{"formula": "Mo2SSe3", "sg": "P3m1", "case": "neutral Se antisite on the S site, 24-atom cell, from the pure elements", "xc": "DFT-LDA", "remark": "doubtful: it includes the strain energy of another functional's geometry", "E_f [eV]": 0.5}
{"formula": "PtBaAs2O8", "sg": "C2/m", "case": "neutral O vacancy defect (site 2 of 3), 36-atom cell, from the pure elements", "xc": "SevenNet-l3i5+D3(BJ) (machine-learned potential)", "E_f [eV]": 2.0}
{"formula": "intermetallic Nb2Mn3Pt", "sg": "R-3m", "case": "neutral Pt antisite on the Nb site, 24-atom cell, from the pure elements", "xc": "DFT (r2SCAN)", "E_f [eV]": 0.3}
{"formula": "La3Fe2Cu2Si4", "sg": "Immm", "case": "neutral B interstitial, 33-atom cell, from the pure elements", "xc": "r2SCAN+rVV10", "remark": "doubtful: it includes the strain energy of another functional's geometry", "E_f [eV]": 1.5}
{"formula": "copper titanate", "sg": "P-1", "case": "neutral Ti antisite on the Cu site, 30-atom cell, from the pure elements", "xc": "mBEEF", "remark": "doubtful: it includes the strain energy of another functional's geometry", "E_f [eV]": -5.5}
{"formula": "barium niobium oxide (Ba3Nb4O12)", "sg": "Im-3m", "case": "neutral Ba antisite on the Nb site, 38-atom cell, from the pure elements", "xc": "DFT (r2SCAN)", "E_f [eV]": 0.3}
{"formula": "strontium silver sulfide (SrAg2S2)", "sg": "I41/amd", "case": "neutral Ag vacancy defect, 30-atom cell, from the pure elements", "xc": "PBEsol+D3", "remark": "doubtful: it includes the strain energy of another functional's geometry", "E_f [eV]": 1.7}
{"formula": "yttrium scandium antimonide (Y5Sc3Sb8)", "sg": "R-3m", "case": "neutral Sb vacancy defect (next to 2 Sc and 4 Y), 32-atom cell, from the pure elements", "xc": "r2SCAN+D3(BJ)+SOC", "remark": "doubtful: it includes the strain energy of another functional's geometry", "E_f [eV]": 3.6}
{"formula": "cesium lanthanum telluride (CsLaTe2)", "sg": "R-3m", "case": "neutral Cs vacancy defect, 28-atom cell, from the pure elements", "xc": "PET-OMat-S (machine-learned potential)", "E_f [eV]": 2.5}
{"formula": "scandium indium gallium nitride (ScIn6GaN8)", "sg": "C2/m", "case": "neutral N self-interstitial, 32-atom cell, from the pure elements", "xc": "DFT (r2SCAN)", "E_f [eV]": 2.5}
{"formula": "RuRh3", "sg": "Pm-3m", "case": "neutral Rh vacancy, 32-atom cell, Rh-rich", "xc": "hybrid DFT (HSE06)", "remark": "doubtful: it includes the strain energy of another functional's geometry", "E_f [eV]": 2.6}
{"formula": "intermetallic CoPdZn6", "sg": "P4/mmm", "case": "neutral Co vacancy defect, 32-atom cell, from the pure elements", "xc": "SevenNet-0 (machine-learned potential)", "E_f [eV]": 0.2}
{"formula": "intermetallic MgSc4PtCu2", "sg": "R-3m", "case": "neutral Sc vacancy defect (8-fold site), 32-atom cell, from the pure elements", "xc": "PET-OMat-S (machine-learned potential)", "E_f [eV]": 1.3}
{"formula": "Sr2Au3ZnGa4", "sg": "P-4m2", "case": "neutral Sr vacancy, 40-atom cell, from the pure elements", "xc": "r2SCAN+rVV10+SOC", "remark": "doubtful: it includes the strain energy of another functional's geometry", "E_f [eV]": 3.9}
{"formula": "intermetallic Ni2InSn", "sg": "Pmm2", "case": "neutral Ni antisite on the Sn site (site 2 of 3), 24-atom cell, from the pure elements", "xc": "BEEF-vdW", "remark": "doubtful: it includes the strain energy of another functional's geometry", "E_f [eV]": 1.7}
{"formula": "lithium ytterbium copper phosphide (LiYbCu2P2)", "sg": "P-3m1", "case": "neutral Yb vacancy defect, 24-atom cell, from the pure elements", "xc": "hybrid DFT (HSE06)", "remark": "doubtful: it includes the strain energy of another functional's geometry", "E_f [eV]": 4.6}
{"formula": "Fe15Pd", "sg": "Pm-3m", "case": "neutral Fe vacancy (site 2 of 4), 32-atom cell, Fe-rich", "xc": "DFT (r2SCAN)", "E_f [eV]": 1.8}
{"formula": "intermetallic Ir2PtNiAl4", "sg": "P4mm", "case": "neutral Al vacancy defect (next to 6 Al, 4 Ir and 4 Pt), 32-atom cell, from the pure elements", "xc": "DFT-LDA", "remark": "doubtful: it includes the strain energy of another functional's geometry", "E_f [eV]": 2.3}
{"formula": "MgLa2Ge2", "sg": "P4/mbm", "case": "neutral La-on-Mg antisite, 30-atom cell, from the pure elements", "xc": "rev-vdW-DF2", "remark": "doubtful: it includes the strain energy of another functional's geometry", "E_f [eV]": 0.4}
{"formula": "intermetallic Ti2PdAl8", "sg": "P4/mmm", "case": "neutral Al vacancy defect (site 1 of 3), 44-atom cell, from the pure elements", "xc": "SevenNet-l3i5 (machine-learned potential)", "E_f [eV]": 1.4}
{"formula": "yttrium scandium oxide (Y2Sc2O)", "sg": "P4/mmm", "case": "neutral Sc vacancy defect (14-fold site), 30-atom cell, from the pure elements", "xc": "TM", "remark": "doubtful: it includes the strain energy of another functional's geometry", "E_f [eV]": 3.0}
{"formula": "Al3In3As5Sb", "sg": "P3m1", "case": "neutral As vacancy defect (site 3 of 5), 36-atom cell, from the pure elements", "xc": "PET-OMat-S (machine-learned potential)", "E_f [eV]": 2.3}
{"formula": "AcTlI", "case": "neutral I vacancy in a sheet, 24-atom cell, from the pure elements", "xc": "PET-OMat-S (machine-learned potential)", "E_f [eV]": 3.1}
{"formula": "hafnium titanium carbide (HfTi3C2)", "sg": "P-3m1", "case": "neutral Ti antisite on the Hf site, 36-atom cell, from the pure elements", "xc": "PET-MAD-S 1.6 (machine-learned potential)", "E_f [eV]": -0.1}